Computed values

monoclinic Al2 Cu3 Ni1 O6 (C2/m) by DFT-PBEsol (remark: doubtful: it relaxed to a cell whose proportions differ from the given one's by over 8%) → mixing enthalpy with respect to R-3m CuNiO2 and R-3m CuAlO2 4.338 meV/atom, Voigt-Reuss-Hill Poisson ratio ν_VRH 0.379, longitudinal sound speed in the polycrystalline material 6.628 km s⁻¹, transverse elastic wave velocity in the polycrystal 2.929 km s⁻¹, Debye temperature from elastic wave velocities 457.3 K